Simulation summary

## Fr2ZrW3O12 (C2), Nb on W's site, site 2b at 0 0.48 0.5, in the growth that favours it most
r²SCAN with HSE06 band edges results
formation energy for E_F in the middle of the band gap: 0.65 eV